Task: estimate the PBE0 result for Na2Ca11Mg21Ga2O36 in P3m1, #156.
Answer: calculated band gap 5.7 eV

Task: estimate the DFT-HSE06 result for Cs2CaF4 in I4/mmm, #139.
Answer: calculated band gap 8.3 eV

Q: What does r2SCAN+rVV10 give for Na2H3IO6 in R3, #146?
A: The calculated band gap is 3.4 eV.

Task: estimate the an optimally tuned hybrid with spin-orbit coupling result for K2VSbSe2S3 in Pm, #6.
Answer: calculated band gap 3.0 eV

Task: estimate the DD-r2SCANH with spin-orbit coupling result for Cu2CdGeSe2S2 in C2, #5.
Answer: calculated band gap 1.1 eV

Task: estimate the DFT-HSE06 result for LiCdBO3 in P-6, #174.
Answer: calculated band gap 3.9 eV

Task: estimate the r2SCAN+rVV10 result for Sr3SnSe4 in Cmmm, #65.
Answer: calculated band gap 2.1 eV

Q: What does DFT-HSE06 give for Ag8AuTa7F48 in C2/m, #12?
A: The calculated band gap is 2.0 eV.

Q: What does DFT-HSE06 give for Rb2TeCl2F4 in P-1, #2?
A: The calculated band gap is 5.2 eV.

Task: estimate the DFT-HSE06 result for CaAg2O4 in I41/a.
Answer: calculated band gap 2.5 eV

Q: What does DFT-r2SCAN give for AgAl24O36 in P2/m, #10?
A: The calculated band gap is 0.8 eV.

Q: What does DD-r2SCANH with spin-orbit coupling give for TaCu3Po4 in P-43m, #215?
A: The calculated band gap is 1.2 eV.

Task: estimate the DFT-r2SCAN result for BiW2Se3SBr2Cl in C2, #5.
Answer: calculated band gap 1.5 eV

Q: What does DFT-HSE06 give for K4CaSi2Se2S4 in C2, #5?
A: The calculated band gap is 4.1 eV.

Task: estimate the DFT-HSE06 result for Lu3InCr6O24 in C2, #5.
Answer: calculated band gap 3.3 eV

Q: What does DFT-HSE06 give for Sr5Ru3H16 in R3m, #160?
A: The calculated band gap is 2.5 eV.